* MFM capacitor at V = 0 (film: Pca21 Hf0.5Zr0.5O2 (001), both electrodes: TiN (111) with Ti termination), 8-cation-layer single-domain film, chemically ordered alloy, rock-salt TiN electrodes strained to match it, abrupt interfaces, polarization relative to cubic fluorite, N-enriched top interface (1/2 atom added per outermost cation), polarized toward the top electrode: LDA on r2SCAN+rVV10 geometries (remark: not checked against measurements; a band edge is near the Fermi level in r2SCAN+rVV10, so carriers may spill into the film; electrons in the film probably pin an interface's barrier; the reference film became distorted at an interface) change in conduction band offset at the top electrode relative to the stoichiometric interface -0.07 eV
* MFM capacitor at V = 0 (film: Pca21 Hf0.5Zr0.5O2 (001), both electrodes: TaN (111) with Ta termination), 8 cation planes thick, ordered alloy, rock-salt TaN strained to fit the film, abrupt single-domain model, polarization counted from cubic fluorite, with 1/2 O added and 1/2 H added for each outermost cation at its top interface, polarized toward the top interface: r2SCAN+rVV10 (remark: not checked against measurements; an electrode reconstructed; an electrode reconstructed in the reference capacitor) change in conduction band offset at the top electrode relative to the stoichiometric interface -0.53 eV